First-principles data

compound, case, method, remark, minimum intra-cluster Ni-Ni bond length [Å], nearest-neighbour distance to surface O [Å], net Bader charge of the cluster [e], "ms of the cluster (Hirshfeld, net) [μB]", cluster adhesion energy referenced to the unrelaxed gas-phase cluster in its supported shape (positive means bound) [eV]
"Ni_5/TiO2(110) (rutile, clean surface)", lowest-energy non-flat-lying structure, r2SCAN+rVV10, depends on the slab's thickness, 2.28, 1.96, 1.50, 1.4, 6.49
adsorbed Ni6 cluster on otherwise adsorbate-free wurtzite ZnO(10-10), lowest-energy non-flat-lying structure, r2SCAN+rVV10, -, 2.23, 1.86, 0.87, 5.5, 8.23